Task: estimate the ωB97X-D3(BJ) result for the transition state of the gas-phase silylation W(CH3)6 + Si2H6 → W(SiH3)(CH3)5 + SiH3CH3 (singlet path).
Answer: MBO(C–Si) for the longer additional inter-reactant bond 0.14 and sum of Hirshfeld charges on the atoms of the first reactant 0.09 e